Computed values

Within DFT-PBEsol, tantalum atom replacing ruthenium at the Σ3 [1-10](111) symmetric tilt grain boundary in RuAl of CsCl type (1 solute atom per 0.62 nm²) (remark: not checked against measurements) is found to have a segregation energy from a substitutional site in bulk RuAl (negative if bound) (most stable site) of -0.51 eV.